c-BN, point defect Y_B, neutral charge state / PBEsol (partly with r2SCAN force constants) + T-matrix and Boltzmann transport (remark: the same calculation in r2SCAN missed its lab check; from a small supercell, whose images affect the defect strongly) / critical defect density nc for a 10% loss of lattice thermal conductivity (LTC) at room temperature: 2.4e+18 per cm³ / critical defect density nc for a 50% loss of lattice thermal conductivity (LTC) at room temperature: 3.9e+19 per cm³
gaseous BOCl2, name: dichlorooxoboron / ωB97M-V//ωB97X-D3(BJ) (remark: not checked against measurements; spin-contaminated; not a one-electron transition, so may not be a spectrum's first strong band) / vertical IE: 12.23 eV
a single Ru adatom at a B step (with a triangular microfacet), with Bi in every third site of its edge, of Ru(0001) / r2SCAN+rVV10 (remark: this method missed its lab check on metal adatoms; the adatom is metastable, as it's lower once it enters or rearranges the surface; the program warned about an electronic state; functionals disagree on its spin; the slab's magnetism may be an artefact; the added element's arrangement is assumed) / atomic adsorption energy at the ascending step edge, relative to the free atom (negative if bound): -5.817 eV
NiCl2(10-14), reaction Ni(OiPr)* + Cl* + iPrOH(g) → Ni(OiPr)2* + HCl(g) at a top Ni atom (originally bonded to 5 Cl), 1.44 nm² cell / HSE06-D3(BJ)//r2SCAN+rVV10 (remark: not checked against measurements) / reaction energy of ligand uptake: 0.80 eV